Computed values

With PET-OMAD-S (machine-learned potential), we obtain for AuScSe2 [P3m1] (+2.4% biaxial strain in the (11-20) plane) (remark: without LO-TO splitting) an ω_max(Γ) of 292 cm⁻¹.